Simulation summary

When (cyclopentadienyl)tris(dimethylamido)hafnium adsorbed on OH-terminated monoclinic HfO2(-111) (2.3 terminal and 2.3 bridging OH nm⁻²) (1.31 nm² periodic slab model) is calculated with r2SCAN+rVV10, the shortest N–Hf distance between the molecule and the surface (N in the molecule, Hf in the surface) is 2.44 Å, the shortest N–H distance between the molecule and the surface (N in the molecule, H in the surface) is 2.27 Å, the maximum Hf-N bond elongation upon adsorption is 9 % and the total Bader charge of the adsorbed molecule is 0.10 e.